Calculated properties

the reaction CH2CHCH2* + O* → CH2CHCH* + OH* on Ir(100) by harmonic transition-state theory on RPBE//rev-vdW-DF2 → log10 of the forward rate constant in site⁻¹ s⁻¹ at 200 °C and unit coverages 3.7, log10 of the forward rate constant in site⁻¹ s⁻¹ at 300 °C and unit coverages 5.3, log10 of the forward rate constant in site⁻¹ s⁻¹ at 400 °C and unit coverages 6.4, log10(k_rev/s⁻¹) at 300 °C, per site at unit coverages 2.8
CH3NH* → CH3N* + H* on Al/Cu-terminated η2-CuAl(001) (axes b < c < a) by harmonic transition-state theory on RPBE//rev-vdW-DF2 → log10 of the forward rate constant in s⁻¹ at 200 °C -0.4, log10 of the forward rate constant in s⁻¹ at 300 °C 2.1, log10 of the forward rate constant in s⁻¹ at 400 °C 3.8, log10(k_rev/s⁻¹) at 300 °C, per site at unit coverages 6.6
the reaction CO* → C* + O* on Rh(211) precovered with 9.4 CO per nm², 1.07 nm² cell by harmonic transition-state theory on rev-vdW-DF2 (remark: this method missed its lab check on clean surfaces' barriers; the barrier may be too high, as the path starts above the reactants' lowest state) → log10 of the forward rate constant in s⁻¹ at 200 °C -13.7, log10 of the forward rate constant in s⁻¹ at 300 °C -9.1, log10 of the forward rate constant in s⁻¹ at 400 °C -5.9, log10(k_rev/s⁻¹) at 300 °C, per site at unit coverages 0.2, log10 of the reactive sticking coefficient at 300 °C, neglecting site blocking by the layer -12.1
reaction cod* → cyclo[CH2CH2CHCHCH2CHCHCH]* + H* on Al/Cu-terminated θ-CuAl2(101), cod: 1,5-cyclooctadiene by harmonic transition-state theory on rev-vdW-DF2 (remark: this method missed its lab check on barriers) → log10 of the forward rate constant in s⁻¹ at 200 °C 5.0, log10 of the forward rate constant in s⁻¹ at 300 °C 6.2, log10 of the forward rate constant in s⁻¹ at 400 °C 7.2, log10(k_rev/s⁻¹) at 300 °C, per site at unit coverages 6.5, log10 of the reaction probability per gas-surface collision at 300 °C -4.7
the reaction Ru(cymene)(chd)* + O* → Ru(cymene)* + cyclo[CH(O)CH2CH2CHCHCH]* on Ru(10-15), chd: 1,3-cyclohexadiene, cymene: p-cymene by harmonic transition-state theory on rev-vdW-DF2 (remark: this method missed its lab check on barriers; an adsorbate's ring lies on the surface, and has nearly left its metal; the barrier may be far too high, as the path may not begin at the reactant's lowest pose; only an estimate, as no saddle converged) → log10 of the forward rate constant in site⁻¹ s⁻¹ at 200 °C and unit coverages -3.9, log10 of the forward rate constant in site⁻¹ s⁻¹ at 300 °C and unit coverages -0.8, log10 of the forward rate constant in site⁻¹ s⁻¹ at 400 °C and unit coverages 1.4, log10(k_rev/s⁻¹) at 300 °C, per site at unit coverages 5.5
reaction Mo(CH2CHCH2)Cp(CO)2* → Mo(cyclo[CCHCHCHCH])(CH2CHCH2)(CO)2* + H* on Mo(321) precovered with 10.8 H per nm², cell cross-section 1.67 nm^2 by harmonic transition-state theory on RPBE//rev-vdW-DF2 (remark: an adsorbate's ring lies on the surface, and has nearly left its metal; the barrier may be too high, as the path starts above the reactants' lowest state; the barrier may be too low, as DFT didn't follow the whole path; may be too fast, as any rise to the separated fragments isn't counted; the reactant is unbound in this method, so this means little) → log10 of the forward rate constant in s⁻¹ at 200 °C 11.0, log10 of the forward rate constant in s⁻¹ at 300 °C 11.6, log10 of the forward rate constant in s⁻¹ at 400 °C 12.0
reaction HfH(cyclo[CCHCHCHCH])(Cp)* → HfH(cyclo[CCHCHCHCH])* + (Cp)* on Hf/N-terminated HfN(100) by harmonic transition-state theory on r2SCAN+rVV10//rev-vdW-DF2 (remark: the same calculation in rev-vdW-DF2 missed its lab check on barriers) → log10 of the forward rate constant in s⁻¹ at 200 °C 5.3, log10 of the forward rate constant in s⁻¹ at 300 °C 6.7, log10 of the forward rate constant in s⁻¹ at 400 °C 7.7, log10(k_rev/s⁻¹) at 300 °C, per site at unit coverages 9.2
the reaction Ni(Me-amd)2* → Ni(Me-amd)* + Me-amd* on Ni/Si-terminated NiSi(111) precovered with 7.8 Ni per nm², 1.54 nm² cell, Me-amd: N,N'-dimethylacetamidinate by harmonic transition-state theory on optB88-vdW//rev-vdW-DF2 (remark: the same calculation in rev-vdW-DF2 missed its lab check on clean surfaces' barriers; the surface itself rearranges; the saddle has no imaginary mode on a rigid slab; may be too fast, as any rise to the separated fragments isn't counted) → log10 of the forward rate constant in s⁻¹ at 200 °C 5.7, log10 of the forward rate constant in s⁻¹ at 300 °C 6.7, log10 of the forward rate constant in s⁻¹ at 400 °C 7.5